Simulation summary

a mean-field microkinetic model on rev-vdW-DF2 (worse than guessing on published processes) gives Al₃Ti growth by thermal ALD on the aluminum-terminated (110) surface of Al₃Ti with TiI₄ as the first precursor and AlH₃(N(CH₃)₃) as the second (doses: 10 Pa for 2 s then 100 Pa for 10 s, with 5 s purges) (remark: this model missed its lab check; some by-products' volatility is assumed; saturation is unsure, as dense layers rebuild the surface; the cycles deposit an excess of the co-reactant's metal, off the film's composition; the amount may depend on the film's assumed reach; the co-reactant alone keeps depositing its own metal) a net growth per cycle (GPC) of Al at 200 °C of 1.3e+07 atoms/nm² and a net growth per cycle (GPC) of Ti at 200 °C of 4.9 atoms/nm².